Calculated properties

Si–N bond-breaking reaction between HF2⁻ and a cluster mimicking silicon nitride (Si(OH)3-NHSiH3) under aqueous conditions, 3 further explicit waters, etchant at 1 mol/L, associative path by PBE0-D3(BJ)/SMD//B3LYP-D4 (remark: this method missed its lab check) => Gibbs energy of the product complex relative to the separated reactants (25 °C) -36.4 kJ/mol
ethylenediamine-promoted hydrolytic cleavage of the Si–N bond of Si(NH2)3-N(SiH3)2 (a cluster representing silicon nitride) in water, 3 further explicit waters, etchant at 1 mol/L, associative path by ωB97M-V/SMD//B3LYP-D4 (remark: this method missed its lab check) => Gibbs energy of the product complex relative to the separated reactants (25 °C) -3.7 kJ/mol
H3PO4-induced splitting of the Si–N bond in a water-solvated silicon nitride cluster (Si(OH)2F-NHSiH3), 3 further explicit waters, etchant at 1 mol/L, associative path by PBE0-D3(BJ)/SMD//B3LYP-D4 (remark: this method missed its lab check) => Gibbs energy of the product complex relative to the separated reactants (25 °C) -35.0 kJ/mol
the aqueous cleavage of the Si-O bond of Si(OSi(OH)3)(OH)2-OSi(OH)3 (a cluster model of SiO2) by HF, 3 further explicit waters, etchant at 1 mol/L, associative path by PBE0-D3(BJ)/SMD//B3LYP-D4 (remark: this method missed its lab check) => Gibbs energy of the product complex relative to the separated reactants (25 °C) -5.1 kJ/mol
Si-N bond breaking in silicon nitride (modeled by the cluster Si(OH)3-N(SiH3)2) by an aqueous HF/HOAc etchant, 3 further explicit waters, etchant at 1 mol/L, its parts already together, associative path by LC-ωPBE-D3(BJ)/SMD//B3LYP-D4 (remark: this method missed its lab check) => Gibbs energy of the product complex relative to the separated reactants (25 °C) -20.7 kJ/mol
cleavage of the Ti–O bond by HCl in water for the Ti(OH)3-OTi(OH)3 cluster model of TiO2, 3 further explicit waters, etchant at 1 mol/L, its parts already together, a path on which the metal first binds the new group by ωB97M-V/SMD//B3LYP-D4 (remark: this method missed its lab check; includes the metal's uptake of water; the metal may hold too few waters; forms with a further bridge, which can be much lower, were left out) => Gibbs energy of the product complex relative to the separated reactants (25 °C) 22.9 kJ/mol
Si–H bond-breaking reaction of the model silicon cluster Si(SiH3)(OH)2-H with OH⁻ in water, 3 further explicit waters, etchant at 1 mol/L, associative path by ωB97M-V/C-PCM//B3LYP-D4 (remark: this method missed its lab check) => Gibbs energy of the product complex relative to the separated reactants (25 °C) -103.9 kJ/mol
OH⁻-induced Si–Si cleavage of Si(OH)3-SiH3 in water (cluster model for Si), 3 further explicit waters, etchant at 1 mol/L, associative path by ωB97M-V/C-PCM//B3LYP-D4 (remark: this method missed its lab check) => Gibbs energy of the product complex relative to the separated reactants (25 °C) -121.2 kJ/mol
aqueous cleavage of the Si-Si bond of Si(OSiH3)(SiH3)(OH)-SiH3 (a cluster model of silicon with oxygen) by OH⁻, 3 further explicit waters, etchant at 1 mol/L, associative path by r2SCAN-D4/SMD//B3LYP-D4 (remark: this method missed its lab check) => Gibbs energy of the product complex relative to the separated reactants (25 °C) -124.4 kJ/mol
cleavage of the Si–Si bond in the Si cluster model Si(OH)3-SiH3 by HF in water, 4 further explicit waters, etchant at 1 mol/L, associative path by LC-ωPBE-D3(BJ)/SMD//B3LYP-D4 (remark: this method missed its lab check) => Gibbs energy of the product complex relative to the separated reactants (25 °C) -100.2 kJ/mol
the aqueous cleavage of the Si-Si bond of SiH2(OH)-SiF3 (a cluster model of silicon) by HF, 3 further explicit waters, etchant at 1 mol/L, associative path by DLPNO-CCSD(T)/CBS//B3LYP-D4 plus ωB97M-V/SMD solvation (remark: this method missed its lab check) => Gibbs energy of the product complex relative to the separated reactants (25 °C) -107.8 kJ/mol
Si–Si cleavage through NH3-assisted water attack on Si(OH)3-SiH3 (a molecular model of silicon) in aqueous solution, 3 further explicit waters, etchant at 1 mol/L, associative path by LC-ωPBE-D3(BJ)/SMD//B3LYP-D4 (remark: this method missed its lab check) => Gibbs energy of the product complex relative to the separated reactants (25 °C) -84.6 kJ/mol